Calculated properties

r2SCAN+U+rVV10 predicts that Au1 Br8 Cu2 in C2/m has a V_zz(Cu) of -10.2 ×10²¹ V/m², a η_Q(Cu) of 0.66, a magnitude of e²qQ/h at the Cu site of 54.2 MHz and a highest-frequency Cu NQR line of 29.0 MHz.